Computed values

When Ru2Te3Se (space group Pm) is calculated with HSE, the calculated layer band gap is 1.37 eV.
We ran r²SCAN on the (100) face of NiHfGe (space group Pnma, #62) (terminated by Hf over Ni) and found that its tensile surface stress averaged over directions is -1.9 N/m.
We ran HSE on the (10-14) face of IrMn2Ba3O9 (space group R-3m, #166) (terminated by 2 O over Ba, from the bulk band edges) and found that its ionization energy is 4.97 eV.
We ran r²SCAN on the (10-2) surface of BaBi2B4O10 (space group P21/c) (ending in O over B) and found that its outer atoms move out from slab middle (O) is -0.11 Å.
When an O-site vacancy in Li4SeO5 (space group C2/c, #15) (crystallographic site 8f, atomic coordinates (0.18, 0.33, 0.66)) is calculated with r2SCAN with HSE06 band edges (remark: further charges may be stable), the zero phonon line (electron capture at charge +1) is 2.43 eV, the relaxation energy (electron capture at charge +1) is 1.59 eV, the mean phonon energy (electron capture at charge +1) is 60 meV, the lower bound on the Huang Rhys factor (electron capture at charge +1) is 26.6, the classical barrier to nonradiative capture (electron capture at charge +1) is 0.11 eV and the emission peak if radiative (electron capture at charge +1) is 0.84 eV.
We ran HSE on a defect pair of an As-site vacancy and Be incorporated on the Ga sublattice in GaAs (remark: the host may rearrange around Be_Ga–v_As(-2)) and found that its transition level above valence band (0/-2) is 1.13 eV and its transition level below conduction band (0/-2) is 0.22 eV.
We ran r2SCAN with HSE06 band edges on Zr incorporated on the Y sublattice in YTbRb2O4 (space group P-3m1, #164) (remark: further charges may be stable) and found that its emission width at 300 K (hole capture at charge 0) is 0.65 eV.
When the (0001) face of SrHfB2O6 (space group R-3, #148) (terminated by half a layer of Sr over BO3, from the bulk band edges) is calculated with HSE, the electron affinity is -1.25 eV.
When the (71-1) face of TiAl4O8 (space group C2/m, #12) (terminated by AlO2 (out of TiAl4O8) over Al3TiO6 (out of TiAl4O8) and TiAl4O8) is calculated with r²SCAN, the surface energy is 1.86 J/m2.
When a neutral Al vacancy in AlRuO4 (space group P21/c) (Al-rich) is calculated with r²SCAN, the defect formation energy is 10.49 eV.
We ran r²SCAN on the (10-10) surface of Zn2InGaO5 (space group P63/mmc) (ending in Zn2O3 over In2Ga2O4, from the bulk band edges) and found that its electron affinity is 4.58 eV.
When a defect pair of a Ca-site vacancy and O incorporated on the F sublattice in alpha-CaF2 is calculated with HSE (remark: O_F–v_Ca(-3) may not be converged; O_F–v_Ca can rearrange into a lower defect; shallow levels aren't counted), the lowest stable charge is -3 e.
When a self-trapped electron in SrPTe3 (space group P21/c) is calculated with r2SCAN+rVV10 (remark: no self-trapped carrier was found), the trapping energy is 0.00 eV.
We ran r²SCAN on a dilute Mn solute in TaPd (space group P4/nmm) (remark: it replaces Ta; with a chemical potential of -0.13 eV for the replaced atom) and found that its heat of solution from its element is 0.20 eV.
We ran r²SCAN on the (331) face of Cs2B12H12 (space group Fm-3, #202) (terminated by H over half a layer of H, BH (out of B2H), H (out of BH), B (out of BH), B (out of B2H), B, CsH, half a layer of H, B, B, H and B) and found that its filled surface states above valence top is 0.46 eV and its tensile surface stress averaged over directions is 0.1 N/m.
We ran HSE on the (001) face of C6H8CdN10O4 (space group C2/c, #15) (terminated by H over H, C, half a layer of N, O, CNH, C, 2 N and H, from the bulk band edges) and found that its electron affinity is 0.63 eV.
When the (010) face of ordered Sr0.75Ca0.25O (space group Cmmm, #65) (terminated by SrCaO2 over Sr2O2, from the bulk band edges) is calculated with r²SCAN, the ionization energy is 4.25 eV.
When ZrCu2Te3 (space group P2_1/m, #11) is calculated with r2SCAN+rVV10, the layer ionisation energy is 4.49 eV, the layer electron affinity is 4.37 eV, the layer thickness between outermost nuclei is 3.79 Å, the layer spacing in the crystal is 6.87 Å and the shortest contact between layers is 3.99 Å.
We ran HSE on the (001) face of CrCa2N3 (space group P-1, #2) (terminated by N over Ca, from the bulk band edges) and found that its electron affinity is 2.61 eV.
We ran r2SCAN+rVV10 on a substitutionally disordered alloy of Cd0.067Pb0.933S (space group Fm-3m, #225) and found that its mean nearest neighbour distances (Pb–S) is 2.97 Å and its mean nearest neighbour distances (Cd–S) is 2.80 Å.
We ran r²SCAN on the (10-11) face of Y5Ge3 (space group P6_3/mcm, #193) (terminated by half a layer of Y over Ge, Y, YGe, Y, Ge and 2 Y) and found that its work function is 3.09 eV.
We ran r²SCAN on the (21-30) surface of wurtzite ZnO (space group P63mc) (ending in ZnO over ZnO) and found that its outer atoms move out from slab middle (Zn) is -0.27 Å and its outer atoms move out from slab middle (O) is 0.01 Å.
We ran r2SCAN with HSE06 band edges on S on Cd's site in CdBeS2 (space group Pna21) and found that its unpaired electrons (charge +2) is 0.00, its unpaired electrons (charge +1) is 1, its unpaired electrons (charge 0) is 0.00, its unpaired electrons (charge -1) is 1 and its unpaired electrons (charge -2) is 0.00.
We ran r²SCAN on the (103) surface of Sc2Mg2Ag (space group I4/mmm) (ending in half a plane of Ag over Sc) and found that its tensile surface stress averaged over directions is 0.7 N/m.